Computed values

| Crystal | Space group | Functional | Result |
|---|---|---|---|
| trigonal Pd2NaS3 | P-3m1, trigonal | r2SCAN | average partial charge on sodium by Bader partitioning 0.87 e; average partial charge on palladium by Bader partitioning 0.35 e; average partial charge on sulfur by Bader partitioning -0.52 e |
| monoclinic Ga2Ir2Sr2B | C2/m, monoclinic | r2SCAN | average partial charge on strontium by Bader partitioning 1.41 e; average partial charge on iridium by Bader partitioning -1.46 e; average partial charge on gallium by Bader partitioning -0.06 e; average partial charge on boron by Bader partitioning 0.24 e |
| monoclinic Ir2Sr3O7 | P2/c, monoclinic | r2SCAN | average partial charge on strontium by Bader partitioning 1.61 e; average partial charge on iridium by Bader partitioning 1.73 e; average partial charge on oxygen by Bader partitioning -1.18 e |
| tetragonal Fe5V3B2 | P4/mbm, tetragonal | r2SCAN | average partial charge on vanadium by Bader partitioning 1.07 e; average partial charge on iron by Bader partitioning -0.36 e; average partial charge on boron by Bader partitioning -0.70 e |
| tetragonal Bi3Pd12Sb | P4/mmm, tetragonal | r2SCAN | average partial charge on palladium by Bader partitioning -0.21 e; average partial charge on bismuth by Bader partitioning 0.63 e; average partial charge on antimony by Bader partitioning 0.62 e |
| vlodavetsite (Ca2Al(SO4)2ClF2·4H2O) | - | r2SCAN | average partial charge on fluorine by Bader partitioning -0.87 e |
| orthorhombic SnZnMgSc | Pmmm, orthorhombic | r2SCAN | average partial charge on scandium by Bader partitioning 1.35 e; average partial charge on magnesium by Bader partitioning 1.45 e; average partial charge on zinc by Bader partitioning -1.09 e; average partial charge on tin by Bader partitioning -1.71 e |
| monoclinic Sn2InCu2 | C2/c, monoclinic | r2SCAN | average partial charge on copper by Bader partitioning -0.39 e; average partial charge on indium by Bader partitioning 0.36 e; average partial charge on tin by Bader partitioning 0.21 e |
| hexagonal Bi3Sc5 | P6_3/mcm, hexagonal | r2SCAN | average partial charge on scandium by Bader partitioning 1.22 e; average partial charge on bismuth by Bader partitioning -2.04 e |
| C14H15Cl2HgN3 | P-1 | r²SCAN+rVV10 | average partial charge on nitrogen by Bader partitioning -1.29 e; average partial charge on hydrogen by Bader partitioning 0.07 e; average partial charge on mercury by Bader partitioning 0.91 e; average partial charge on carbon by Bader partitioning 0.23 e; average partial charge on chlorine by Bader partitioning -0.59 e |
| Ag2AuAl | I4/mmm | r2SCAN | average partial charge on silver by Bader partitioning -0.14 e; average partial charge on gold by Bader partitioning -1.12 e; average partial charge on aluminum by Bader partitioning 1.40 e |
| orthorhombic Mo6V5Ta | Immm, orthorhombic | r2SCAN | average partial charge on tantalum by Bader partitioning 0.41 e; average partial charge on vanadium by Bader partitioning 0.66 e; average partial charge on molybdenum by Bader partitioning -0.62 e |
| monoclinic Al3Ti2Hf4N3 | C2/c, monoclinic | r2SCAN | average partial charge on hafnium by Bader partitioning 1.44 e; average partial charge on titanium by Bader partitioning 1.35 e; average partial charge on aluminum by Bader partitioning -0.87 e; average partial charge on nitrogen by Bader partitioning -1.95 e |
| Sr2RhPaO6 | Fm-3m | r2SCAN | average partial charge on strontium by Bader partitioning 1.65 e; average partial charge on rhodium by Bader partitioning 1.42 e; average partial charge on protactinium by Bader partitioning 2.81 e; average partial charge on oxygen by Bader partitioning -1.26 e |
| monoclinic Bi2Au2Sr3 | C2/m, monoclinic | r²SCAN+rVV10 | average partial charge on strontium by Bader partitioning 1.39 e; average partial charge on gold by Bader partitioning -0.90 e; average partial charge on bismuth by Bader partitioning -1.19 e |
| Rb6MgF8 | Fm-3m | r2SCAN | average partial charge on rubidium by Bader partitioning 0.89 e; average partial charge on magnesium by Bader partitioning 1.79 e; average partial charge on fluorine by Bader partitioning -0.89 e |